Computed values

Within DFT-HSE06, NdZnSbO [P4/nmm] (remark: 4f levels left out) is found to have a calculated band gap of 0.85 eV. CaCl2 [Pbcn] was studied in DFT-HSE06, where its calculated band gap equals 7.11 eV. As measured, CaCl2 (Pnnm) has a band gap of 10.5 eV (single crystal, XPS and quantum yield). Mg4NiIn [Immm] was studied in DFT-r2SCAN, where its calculated band gap equals 0.00 eV. orthorhombic ZnGeN2 [Pna21] was studied in DFT-HSE06, where its calculated band gap equals 3.21 eV. When it is measured, the band gap is 3.3 eV (approximate value). Ca2Co(SO3)3 [P-1] was studied in r2SCAN+U, where its calculated band gap equals 3.14 eV. ZnBe3Se4 [P-43m] was studied in DFT-HSE06, where its calculated band gap equals 3.54 eV. CsLaO2 [P63/mmc] was studied in r2SCANh, where its calculated band gap equals 4.11 eV. LiTmSiO4 [Pnma] was studied in DFT-HSE06 (remark: 4f levels left out), where its calculated band gap equals 6.73 eV. Within DFT-HSE06, Sr2DyMoO6 [P21/c] (remark: 4f levels left out) is found to have a calculated band gap of 1.21 eV. Mo5Mn [P4/mmm] was studied in DFT-r2SCAN, where its calculated band gap equals 0.00 eV. calcite-type ScBO3 [R-3c] was studied in DFT-HSE06, where its calculated band gap equals 6.30 eV. Within DD-r2SCANH with spin-orbit coupling, BaCaTi2O6 [I4mm] is found to have a calculated band gap of 4.28 eV.